[PET-OMat-S (machine-learned potential)] MnFe2Co2 [Immm], (001) surface, 6.1 Å film: surface formation energy = 2.62 J/m^2
[DFT (PBEsol)] Ta2O5 (010) surface [Cmmm, no. 65], 13.1 Å thick film (remark: doubtful: it includes the strain energy of another functional's geometry): surface formation energy = 0.84 J/m^2